## shorted MIM capacitor with a wurtzite Al$_{0.67}$Sc$_{0.33}$N(0001) dielectric and Al(111) electrodes, 8 cation planes thick, ordered alloy with zigzag chains of the rarer cation, fcc Al strained to fit the film, abrupt single-domain model, with 1/3 F added for each outermost cation at its top interface, at the top electrode
PBEsol with a finer k-mesh on r2SCAN+rVV10 geometries results
remark: the same calculation in r2SCAN+rVV10 missed its lab check; an electrode reconstructed; includes any change in the interface's bonding
change in the electron barrier on polarization switching (pointing away from the electrode minus toward it): 0.88 eV

## short-circuited Mo(110)/ZrO$_{2}$(001)/Mo(110) capacitor with a polar Pca2_1 film, 6 cation layers thick, bcc Mo strained to match the film, single domain with abrupt interfaces, polarization relative to cubic fluorite
TASK on r2SCAN+rVV10 geometries results
remark: the same calculation in r2SCAN+rVV10 missed its lab check; the film is so thin that its interfaces distort its middle; includes any change in the interface's bonding
change in the electron barrier on polarization switching (pointing away from the electrode minus toward it): 0.10 eV

## (001)-oriented ferroelectric KNbO$_{3}$ film (P4mm) sandwiched between short-circuited iridium-terminated IrAl(001) electrodes, film: 17 cation layers, termination: NbO$_{2}$, electrodes: IrAl (CsCl prototype) strained to the film, model: abrupt single-domain
TASK on r2SCAN+rVV10 geometries results
remark: the same calculation in r2SCAN+rVV10 missed its lab check; the electrode is strained by up to 6.1%; sensitive to the k-mesh; carriers spilled into the film in r2SCAN+rVV10, so barriers and fields reflect a pinned band edge, not the interface; includes any change in the interface's bonding
change in the electron barrier on polarization switching (pointing away from the electrode minus toward it): 0.79 eV

## Pt(001)/P4mm-PbTiO$_{3}$(001)/Pt(001) junction in short circuit, abrupt interfaces, fcc Pt metal strained to match a single-domain, PbO-terminated film of 17 cation planes, biaxial film strain -3%
spin-polarized r2SCAN+rVV10 on geometries relaxed without spin results
remark: the same calculation in r2SCAN+rVV10 missed its lab check; includes any change in the interface's bonding
change in the electron barrier on polarization switching (pointing away from the electrode minus toward it): 0.79 eV

## a shorted capacitor of polar (Pca21) Hf0.5Zr0.5O2 (111) between Ti(0001) electrodes, 6 cation planes thick, ordered alloy, hcp Ti strained to fit the film, abrupt single-domain model, polarization counted from cubic fluorite
r2SCAN+rVV10 results
remark: this method missed its lab check; the electrode is strained by up to 7.9%; an electrode reconstructed; includes any change in the interface's bonding
change in the electron barrier on polarization switching (pointing away from the electrode minus toward it): -0.14 eV
change in the electron barrier on polarization switching (pointing away from the electrode minus toward it, scaled to a thick film): -0.13 eV
effective screening length: -0.018 Å

## short-circuited W(110)/Hf$_{0.5}$Zr$_{0.5}$O$_{2}$(001)/W(110) capacitor with a polar Pca2_1 film, 8 cation planes thick, ordered alloy, bcc W strained to fit the film, abrupt single-domain model, polarization counted from cubic fluorite, with Y in place of all the outermost cations and 1/2 O removed for each outermost cation at its top interface, at the top electrode
LDA on r2SCAN+rVV10 geometries results
remark: the same calculation in r2SCAN+rVV10 missed its lab check; includes any change in the interface's bonding
change in the electron barrier on polarization switching (pointing away from the electrode minus toward it): 1.44 eV

## a shorted capacitor of polar (Pca21) HfO2 (001) between Mo-ended MoN(0001) electrodes, 8 cation planes thick, NiAs-type MoN strained to fit the film, abrupt single-domain model, polarization counted from cubic fluorite
PBEsol on r2SCAN+rVV10 geometries results
remark: the same calculation in r2SCAN+rVV10 missed its lab check; the electrode is strained by up to 5.7%; includes any change in the interface's bonding
change in the electron barrier on polarization switching (pointing away from the electrode minus toward it): -0.42 eV

## a shorted capacitor of polar (Pca21) Hf0.5Zr0.5O2 (111) between Ru(0001) electrodes, 6 cation planes thick, ordered alloy, hcp Ru strained to fit the film, abrupt single-domain model, polarization counted from cubic fluorite, with 1/2 O removed and 1/2 N added for each outermost cation at its top interface, at the bottom electrode
LDA on r2SCAN+rVV10 geometries results
remark: the same calculation in r2SCAN+rVV10 missed its lab check; includes any change in the interface's bonding
change in the electron barrier on polarization switching (pointing away from the electrode minus toward it): -0.23 eV

## shorted FeCAP made of (001)-oriented Pca21 Hf$_{0.5}$Zr$_{0.5}$O$_{2}$ and (111)-oriented, titanium-terminated TiN electrodes, 8 cation planes thick, ordered alloy, rock-salt TiN strained to fit the film, abrupt single-domain model, polarization counted from cubic fluorite, with 1/2 O added for each outermost cation at its top interface, at the bottom electrode
TASK on r2SCAN+rVV10 geometries results
remark: the same calculation in r2SCAN+rVV10 missed its lab check; includes any change in the interface's bonding
change in the electron barrier on polarization switching (pointing away from the electrode minus toward it): 0.48 eV

## a shorted capacitor of wurtzite Al0.67Sc0.33N (0001) between Al-ended RuAl(001) electrodes, 8 cation planes thick, ordered alloy with zigzag chains of the rarer cation, CsCl-type RuAl strained to fit the film, abrupt single-domain model
spin-polarized r2SCAN+rVV10 on geometries relaxed without spin results
remark: the same calculation in r2SCAN+rVV10 missed its lab check; the electrode is strained by up to 5.5%; includes any change in the interface's bonding
change in the electron barrier on polarization switching (pointing away from the electrode minus toward it): -0.04 eV

## shorted MIM capacitor with a wurtzite Al$_{0.67}$Sc$_{0.33}$N(0001) dielectric and Pt(111) electrodes, 8 cation planes thick, ordered alloy with zigzag chains of the rarer cation, fcc Pt strained to fit the film, abrupt single-domain model, with 1/3 N removed for each outermost cation at its top interface, at the bottom electrode
TASK on r2SCAN+rVV10 geometries results
remark: the same calculation in r2SCAN+rVV10 missed its lab check; includes any change in the interface's bonding
change in the electron barrier on polarization switching (pointing away from the electrode minus toward it): -0.61 eV

## a shorted capacitor of polar (Pca21) HfO2 (001) between Ag(111) electrodes, 8 cation planes thick, fcc Ag strained to fit the film, abrupt single-domain model, polarization counted from cubic fluorite
PBEsol with a finer k-mesh on r2SCAN+rVV10 geometries results
remark: the same calculation in r2SCAN+rVV10 missed its lab check; includes any change in the interface's bonding
change in the electron barrier on polarization switching (pointing away from the electrode minus toward it): 0.39 eV

## shorted MIM capacitor with a wurtzite GaN(0001) dielectric and Mo(110) electrodes, thickness 8 cation planes, bcc-Mo strained in plane to the ferroelectric, atomically sharp interfaces, monodomain
RPBE on r2SCAN+rVV10 geometries results
remark: the same calculation in r2SCAN+rVV10 missed its lab check; a band edge is near the Fermi level in r2SCAN+rVV10, so carriers may spill into the film; includes any change in the interface's bonding
change in the electron barrier on polarization switching (pointing away from the electrode minus toward it): -1.08 eV

## shorted KNbO$_{3}$ FeCAP (P4mm phase, (001) orientation) with SrO-terminated SrVO$_{3}$(001) on both sides, 17 cation layers, NbO$_{2}$-terminated, cubic perovskite SrVO$_{3}$ strained to match the film, abrupt interfaces, single domain
r2SCAN+rVV10 results
remark: this method missed its lab check; sensitive to the k-mesh; carriers spilled into the film in r2SCAN+rVV10, so barriers and fields reflect a pinned band edge, not the interface; includes any change in the interface's bonding
change in the electron barrier on polarization switching (pointing away from the electrode minus toward it): 0.11 eV
change in the electron barrier on polarization switching (pointing away from the electrode minus toward it, scaled to a thick film): 0.16 eV
effective screening length: 0.019 Å

## short-circuited Pt(111)/HfO$_{2}$(001)/Pt(111) capacitor with a polar Pca2_1 film, 8 cation layers, mismatch taken up by straining the fcc Pt, abrupt interfaces, no domain walls, P = 0 taken at cubic fluorite
r2SCAN+rVV10 results
remark: this method missed its lab check; the electrode is strained by up to 6.2%; an electrode reconstructed; includes any change in the interface's bonding
change in the electron barrier on polarization switching (pointing away from the electrode minus toward it): -0.25 eV
change in the electron barrier on polarization switching (pointing away from the electrode minus toward it, scaled to a thick film): -0.23 eV
effective screening length: -0.018 Å

## capacitor at V = 0 (film: wurtzite AlN (0001), both electrodes: VN (111) with V termination), 8 cation layers thick, rock-salt VN strained to match the film, abrupt interfaces, single domain
PBEsol with a finer k-mesh on r2SCAN+rVV10 geometries results
remark: the same calculation in r2SCAN+rVV10 missed its lab check; the electrode is strained by up to 5.6%; an electrode reconstructed; includes any change in the interface's bonding
change in the electron barrier on polarization switching (pointing away from the electrode minus toward it): -1.22 eV

## ferroelectric orthorhombic (Pca2_1) HfO$_{2}$(001) sandwiched between short-circuited Si-terminated MoSi$_{2}$(001) electrodes, 8 cation planes thick, tetragonal MoSi2 strained to fit the film, abrupt single-domain model, polarization counted from cubic fluorite
PBEsol on r2SCAN+rVV10 geometries results
remark: the same calculation in r2SCAN+rVV10 missed its lab check; includes any change in the interface's bonding
change in the electron barrier on polarization switching (pointing away from the electrode minus toward it): -0.63 eV

## Ir(001)/P4mm-BaTiO$_{3}$(001)/Ir(001) junction in short circuit, 16 cation planes thick, ending in TiO2 below and BaO above, fcc Ir strained to fit the film, abrupt single-domain model, at the bottom electrode
RPBE on r2SCAN+rVV10 geometries results
remark: the same calculation in r2SCAN+rVV10 missed its lab check; carriers spilled into the film in r2SCAN+rVV10, so barriers and fields reflect a pinned band edge, not the interface; includes any change in the interface's bonding
change in the electron barrier on polarization switching (pointing away from the electrode minus toward it): 0.58 eV

## capacitor at V = 0 (film: wurtzite Al$_{0.67}$Sc$_{0.33}$N (0001), both electrodes: TiN (111) with N termination), 8 cation layers thick, ordered alloy with minority cations in zigzag chains, rock-salt TiN strained to match the film, abrupt interfaces, single domain
RPBE on r2SCAN+rVV10 geometries results
remark: the same calculation in r2SCAN+rVV10 missed its lab check; the electrode is strained by up to 5.6%; includes any change in the interface's bonding
change in the electron barrier on polarization switching (pointing away from the electrode minus toward it): -0.01 eV

## a shorted capacitor of tetragonal (P4mm) BaTiO3 (001) between Ir-ended IrAl(001) electrodes, 17 cation planes thick, ending in TiO2, CsCl-type IrAl strained to fit the film, abrupt single-domain model
PBEsol on r2SCAN+rVV10 geometries results
remark: the same calculation in r2SCAN+rVV10 missed its lab check; the electrode is strained by up to 6.2%; carriers spilled into the film in r2SCAN+rVV10, so barriers and fields reflect a pinned band edge, not the interface; includes any change in the interface's bonding
change in the electron barrier on polarization switching (pointing away from the electrode minus toward it): 0.44 eV

## metal-ferroelectric-metal stack of (111)-oriented Pca2_1 Hf$_{0.5}$Zr$_{0.5}$O$_{2}$ and Au(111) electrodes at zero bias, 6-cation-layer film, cation-ordered, fcc Au electrodes strained to the film's lattice, monodomain, sharp interfaces, polarization referenced to the cubic fluorite phase
LDA on r2SCAN+rVV10 geometries results
remark: the same calculation in r2SCAN+rVV10 missed its lab check; the electrode is strained by up to 7.2%; an electrode reconstructed; includes any change in the interface's bonding
change in the electron barrier on polarization switching (pointing away from the electrode minus toward it): 0.33 eV

## ferroelectric orthorhombic (Pca2_1) HfO$_{2}$(111) sandwiched between short-circuited N-terminated VN(111) electrodes, 6 cation monolayers, rocksalt VN epitaxially strained to the ferroelectric, atomically sharp interfaces, monodomain, P referenced to the Fm-3m fluorite phase
LDA on r2SCAN+rVV10 geometries results
remark: the same calculation in r2SCAN+rVV10 missed its lab check; the electrode is strained by up to 7.3%; an electrode reconstructed; sensitive to the k-mesh; sensitive to spin; includes any change in the interface's bonding
change in the electron barrier on polarization switching (pointing away from the electrode minus toward it): -0.19 eV

## wurtzite AlN(0001) slab between two NiSi$_{2}$(110) contacts held at equal potential, 8 cation monolayers, fluorite-structured NiSi$_{2}$ epitaxially strained to the film, atomically sharp interfaces, single domain
LDA on r2SCAN+rVV10 geometries results
remark: the same calculation in r2SCAN+rVV10 missed its lab check; an electrode reconstructed; includes any change in the interface's bonding
change in the electron barrier on polarization switching (pointing away from the electrode minus toward it): -0.57 eV

## short-circuited Ir(111)/Hf$_{0.5}$Zr$_{0.5}$O$_{2}$(001)/Ir(111) capacitor with a polar Pca2_1 film, 8-cation-layer film, cation-ordered, fcc Ir electrodes strained to the film's lattice, monodomain, sharp interfaces, polarization referenced to the cubic fluorite phase
RPBE on r2SCAN+rVV10 geometries results
remark: the same calculation in r2SCAN+rVV10 missed its lab check; the electrode is strained by up to 6.7%; includes any change in the interface's bonding
change in the electron barrier on polarization switching (pointing away from the electrode minus toward it): -0.11 eV